Simulation summary

crystal & space group & method & remark & min(E_non-FM) − E_FM [meV per magnetic atom] \\
\hline
NiTeO3 & P63 & r2SCAN+U & - & -2 \\
ordered Na0.5Li0.5CaMnV2P3O12 & P1, No. 1 & r2SCAN+U & - & -37 \\
Mg3VO4 & Pm-3m & r2SCAN+U & - & -107 \\
Ti-Ni-Rh compound TiNiRh2 & Cmcm, No. 63 & r²SCAN & - & 22 \\
palladium chromium oxide PdCr2O6 & P2/m, No. 10 & r²SCAN & the magnetic order is undecided & -3 \\
calcium protactinium antimonide CaPaSb2 & I4_1/amd, No. 141 & r²SCAN & - & 47 \\
Ni-Rh compound Ni3Rh & Pm-3m, No. 221 & r²SCAN & - & 76 \\
Li2V7Si4S16 & P1 & r2SCAN+rVV10 & the magnetic order is undecided & -30 \\
Mn-Pd compound Mn2Pd & Immm, No. 71 & r²SCAN & - & -284 \\
lead manganese titanium oxide PbMn2Ti3O12 & P-42_1m, No. 113 & r2SCAN+U & - & -1 \\
trimanganese silicide & P4_2/n, No. 86 & r²SCAN & - & -66 \\
Ta-Co-Ni compound Ta2Co5Ni & Amm2, No. 38 & r²SCAN & - & 8 \\